Computed values

Crystal; System; Theory; Remark; Segregation energy from a substitutional site in bulk Cu (negative if bound) [eV]
Cl segregant at the Σ11 (113)[1-10] STGB in fcc Cu; substituting for Cu 1.2 Å from the boundary plane, one solute atom per 0.85 nm²; r²SCAN; this method missed its lab check; -0.51